Calculated properties

hexagonal Li5Ti10B24 (space group P6/mmm, No. 191); r2SCAN; volume: 9.9 Å³/atom